Calculated properties

DFT-r2SCAN run on SrO3 in P-421m finished: elastic stiffness constant C13 = 34.06 GPa, elastic stiffness constant C33 = 161.2 GPa, elastic stiffness constant C44 = 34.73 GPa, Voigt-Reuss-Hill Poisson ratio ν_VRH = 0.263, vL (polycrystal) = 5.664 km/s, aggregate shear-wave velocity VS = 3.213 km/s
DFT (LDA) run on Ba3AsClBr2 in P4/mmm, #123 finished: volume per atom = 37.4 A^3/atom
BEEF-vdW run on Sn2SBr2 in R-3m finished: harmonic mean of the directional hole effective masses = 0.586 m0, G_VRH = 8.22 GPa, Young's modulus (Voigt–Reuss–Hill average) = 21.43 GPa, elastic stiffness constant C11 = 43.05 GPa, elastic stiffness constant C12 = 13.85 GPa
HSE06+D3 run on tetragonal CHN, under 3 GPa finished: calculated bandgap energy = 7.90 eV
WC run on SrBaHfVO6 in F-43m, #216, nonmagnetic calculation finished: mean density of states in a window of roughly ±0.4 eV centred on EF = 0.406 states/eV per atom, total energy referenced to the ferromagnetically initialised calculation = 65.26 meV per V atom
DFT-r2SCAN run on Ti4Si3Ge in P2/m finished: volume per atom = 14.9 A^3/atom
DFT-HSE06 run on Hf2NbGe2 in P4/mbm, #127 finished: mean density of states in a window of roughly ±0.2 eV centred on EF = 0.314 states/eV per atom
DFT-r2SCAN run on Na2ScInCl6 in R3, #146, R3 ordering, 38% unlike pairs (remark: doubtful: it includes the strain energy of another functional's geometry) finished: energy measured from that of the R3 ordering with an unlike-pair fraction of 100% = 6.634 meV atom⁻¹